First-principles data

We ran RPBE ΔSCF on r2SCAN+rVV10 geometries on a surface Co atom (bonded to 9 Co, and to Mo of the adsorbate; 0.2 Å below the adsorbate-free surface's top heavy atom) beside the adsorbed product of the step MoCl4* → MoCl3* + Cl* (earlier: MoCl5 dissociates at its bond to Cl) on pristine Co(0001) (coverage 1.19 per nm²) (remark: its lab check passed, but had no case like this; the product may have lower forms; about the mean of a spin-split line) and found that its E$_{B}$(Co 2p3/2) − E$_{B}$(substrate Co 2p3/2) is 0.29 eV.